First-principles data

formula & space group & expt. & theory & remark & formation energy [eV per atom] \\
\hline
orthorhombic SnPbZrTiO6 & Pmm2, orthorhombic & - & DFT (PBE) & doubtful: it includes the strain energy of another functional's geometry & -2.35 \\
W3CrFe8 & P3m1 & - & DFT (r2SCAN) & doubtful: it includes the strain energy of another functional's geometry & 0.22 \\
Pb2CdSeTe2 & I4mm & - & PET-MAD-S 1.6 (machine-learned potential) & - & -0.52 \\
SrPbBi4O8 & Amm2 & - & MACE-MPA-0 (machine-learned potential) & - & -1.53 \\
monoclinic GaVTe4 & P2/m, monoclinic & - & MACE-MPA-0 (machine-learned potential) & doubtful: it includes the strain energy of another functional's geometry & -0.19 \\
orthorhombic Sn2CSe6 & C222, orthorhombic & - & DFT (r2SCAN) & - & 0.26 \\
hexagonal Zr6MnTe2 & P-62m, hexagonal & - & DFT (PBE) & doubtful & -0.51 \\
Al2B2N3Sb & P3m1 & - & PET-OMAD-S (machine-learned potential) & doubtful: it includes the strain energy of another functional's geometry & -0.57 \\
PbFe2SnO6 & P4/mmm & - & DFT (PBEsol) & - & -1.18 \\
Cr2AlNbTe6 & R3 & - & DFT (PBEsol) & - & -0.23 \\
tetragonal ordered HgS0.25Te0.75 & P-4m2, tetragonal & - & DFT (PBE) & - & -0.13 \\
orthorhombic Pb2SnSe2Te & Imm2, orthorhombic & - & DFT (PBEsol) & - & -0.43 \\
CdHgZn2Se4 & P3m1 & - & DFT (PBEsol) & - & -0.50 \\
trigonal Li2EuSiO4 & P3121, trigonal & - & PBE+U & - & -3.01 \\
YNbFe4 & F-43m & - & DFT (r2SCAN) & doubtful: it includes the strain energy of another functional's geometry & 0.08 \\
monoclinic H2CdO2 & Cm, monoclinic & H2CdO2 (C6, P-3m1): formation enthalpy = -557.4 kJ/mol (298 K) & PBE+D3(BJ) & - & -1.09 \\